{"formula": "MgZnO2", "sg": "P3m1", "case": "-3% uniaxial strain along [0001]", "xc": "DFT (PBE)", "lattice parameter a [Å]": 3.331, "length of lattice vector c [Å]": 5.052, "density ρ [g/cm^3]": 4.162, "mean NN distance [Å]": 1.992, "shortest O nearest-neighbour distance [Å]": 1.984, "distance from oxygen to the furthest atom in its first coordination sphere [Å]": 2.006}
{"formula": "BO4Sb", "sg": "#181", "xc": "revTPSS", "CBM effective mass [m_e]": 0.41}
{"formula": "titanium(IV) oxide", "sg": "#62", "xc": "GFN1-xTB (tight binding)", "remark": "doubtful: it relaxed to a cell whose proportions differ from the given one's by over 8%", "total energy with respect to the rutile-type structure [meV atom⁻¹]": 125.0}
{"formula": "ordered Hg0.2Zn0.8S", "sg": "#160", "xc": "PET-OMat-S (machine-learned potential)", "lowest q = 0 optical phonon frequency ν_opt (minus sign if imaginary) [1/cm]": 31.11}
{"formula": "L12 TiCo3", "sg": "Pm-3m", "xc": "EAM (force field)", "K_0 [GPa]": 155}
{"formula": "Sn3GeO8", "sg": "C2/m", "case": "+3% biaxial strain in the (010) plane", "xc": "rigid-ion Morse (force field)", "strain energy E_s [meV atom⁻¹]": 25.64, "mean in-plane stress σ_∥ (positive = tensile) [GPa]": 11.46}
{"formula": "Ba3O2Se", "sg": "#164", "case": "lattice fixed to that of Sr3O2Se", "xc": "HSEsol", "calculated energy gap [eV]": 1.81}
{"formula": "aluminium arsenide", "case": "+2.25% (001) biaxial strain", "xc": "PET-OMat-S (machine-learned potential)", "strain energy E_s [meV atom⁻¹]": 7.471, "mean in-plane stress σ_∥ (positive = tensile) [GPa]": 2.256}
{"formula": "C3Ge2Pb5", "sg": "#156", "case": "at p = 1.5 GPa", "xc": "rev-vdW-DF2", "mean atomic volume [Å³/atom]": 22.8}
{"formula": "MgZn2S2Se", "sg": "P3m1", "xc": "DFT (PBEsol)", "calculated energy gap [eV]": 1.57}
{"formula": "InGa3Se2S2", "sg": "P3m1", "case": "-1.5% biaxial strain in the (0001) plane", "xc": "PBE+D4", "mean atomic volume [Å³/atom]": 23.4}
{"formula": "B2 RuSc", "xc": "DFT (PBEsol)", "remark": "without LO-TO splitting", "top zone-centre optical mode [1/cm]": 220}
{"formula": "SnGeTe2", "sg": "C2/m", "xc": "r2SCAN meta-GGA", "shortest Sn nearest-neighbour distance [Å]": 3.038, "distance from tin to the furthest atom in its first coordination sphere [Å]": 3.255}
{"formula": "InB2PAs2", "sg": "P3m1", "xc": "WC", "N(E) within ~0.2 eV of E_F [states/eV per atom]": 0.086}
{"formula": "NiZnInSb", "sg": "P3m1", "case": "+0.5% biaxial strain in the (0001) plane", "xc": "DFT (PBE)", "out-of-plane strain normal to (0001) [%]": -0.296}
{"formula": "ordered Mg0.5Zn0.5S", "sg": "#156", "xc": "revPBE", "mean atomic volume [Å³/atom]": 22.8}